First-principles data

When the reaction [C5H7O2]* + Hf(NO3)4 → NO3* + [C5H7O2]Hf(NO3)3* at a full inhibitor layer of acetylacetone (enol) (bound by Hacac + OH* → C5H7O2* + H2O; 3.3 per nm²) on amorphous HfO$_{2}$ surface with an OH density of 6.7 nm⁻² (1.19 nm² periodic slab model) is calculated with optB88-vdW//r²SCAN+rVV10 (remark: not checked against measurements; one patch of a glass that a learned potential made), the reaction energy (from the separated reactants to the adsorbed products) is -1.10 eV. We ran optB88-vdW//r²SCAN+rVV10 on the reaction [C6H6N]* + ZrCl4 → Cl* + [C6H6N]ZrCl3 at a full inhibitor layer of aniline (bound by aniline → C6H6N* + ½ H2; 4.5 per nm²) on pristine (100) surface of TiN (1.78 nm² periodic slab model) (remark: not checked against measurements) and found that its reaction energy (from the separated reactants to the separated products) is 0.92 eV.